Task: estimate the HSE06 ΔSCF on r2SCAN geometries result for Nb_Mo–Hᵢ in molybdenite (MoS₂) in P6₃/mmc, No. 194 (2H polytype, at the measured lattice, charge 0, atom: S with 1 H at 1.36 Å, 2 Mo at 2.38 Å and 1 Nb at 2.42 Å, 1.4 Å from the defect) (remark: such values missed their lab check, which had only other elements).
Answer: S 2p core-level binding energy shift from the defect-free crystal 1.57 eV

Task: estimate the PBEsol ΔSCF on r2SCAN geometries result for La_Hf–S_O in monoclinic HfO₂ (charge +1, on the O site with 3 Hf at 2.04 to 2.14 Å, atom: S with 1 O at 1.72 Å, 4 Hf at 2.52 to 3.31 Å and 1 La at 3.23 Å, part of the defect) (remark: such values missed their lab check, which had only other elements).
Answer: S 2p BE shift referenced to the sulfur-on-oxygen defect with charge 0 2.82 eV

Task: estimate the r2SCAN ΔSCF on HSE06+D3(BJ) geometries result for an S atom (bonded to 3 Mo at 2.35 to 2.36 Å; 1.0 Å from the defect's centre; 1.8 Å into the monolayer MoS2 from the interface) at an S vacancy (charge +1; spin moment 1 μB; 1.5 Å into the monolayer MoS2 from the interface) in a stack of 1L MoS₂ covered by amorphous SiO₂ (remark: atoms' shifts narrowly missed their lab check; one small model of the interface; the mean of any spin-split line; includes a wider rearrangement of the stack; atoms move off their sites).
Answer: S 2p CLS referenced to the mean line inside the monolayer MoS₂ without the defect 0.20 eV

Q: What does PBEsol ΔSCF on HSE06+D3(BJ) geometries give for an S atom (bonded to 3 Mo at 2.39 to 2.40 Å; 2.9 Å from the defect's centre; 1.5 Å into the monolayer MoS2 from the interface) at an O vacancy (charge +2; 1.1 Å into the amorphous HfO2 from the interface) in a stack of 1L MoS₂ covered by amorphous HfO₂ (remark: atoms' shifts narrowly missed their lab check; one small model of the interface; the defect has rebonded away from its first site)?
A: The S 2p core-level shift relative to the same atom in the defect-free structure is 0.27 eV, the S 2p ΔBE, initial-state part (with defect minus without, same atom) is 0.27 eV and the final-state component of the S 2p CLS vs. the same atom in the defect-free cell is 0.00 eV.

Task: estimate the HSE06 ΔSCF on r2SCAN geometries result for a Sc_Zn center in zincblende ZnS (charge +1, atom: S with 3 Zn at 2.38 Å and 1 Sc at 2.44 Å, 2.4 Å from the defect) (remark: such values missed their lab check, which had only other elements).
Answer: S 2p core-level binding energy shift from the defect-free crystal 0.53 eV

Q: What does r2SCAN ΔSCF give for S_C–V_C in 4H-SiC in P6₃mc, No. 186 (4H polytype, charge 0, on the C site with 4 Si at 1.88 to 1.90 Å, atom: S with 4 Si at 2.15 to 2.45 Å, part of the defect) (remark: such values missed their lab check, which had only other elements)?
A: The S 2p BE shift referenced to the sulfur-on-carbon defect with charge +2 is -1.47 eV, the S 2p BE shift due to initial-state effects, relative to the S-on-C defect at q = +2 is -1.41 eV and the final-state contribution to the S 2p core-level shift relative to S on the C site in charge state +2 is -0.06 eV.

Task: estimate the r2SCAN ΔSCF result for N_As–S_As in GaAs (charge +1, atom: S with 4 Ga at 2.46 to 2.62 Å, part of the defect) (remark: such values missed their lab check, which had only other elements; one k-point can split like atoms by about 0.3 eV).
Answer: S 2p BE shift referenced to the sulfur-on-arsenic defect with charge +1 -0.12 eV, S 2p BE shift due to initial-state effects, relative to the S-on-As defect at q = +1 -0.10 eV and final-state contribution to the S 2p core-level shift relative to S on the As site in charge state +1 -0.02 eV